Calculated properties

The (010) surface of In2GaP3 (space group Imm2) (6.1 Å film) was studied in DFT-PBEsol, where its surface formation energy equals 0.79 J m⁻². a rhombohedral GaAlO3(11-20) slab (space group R3c, #161) (9.9 Å thick film) was studied in DFT-PBE, where its surface formation energy equals 1.54 J m⁻².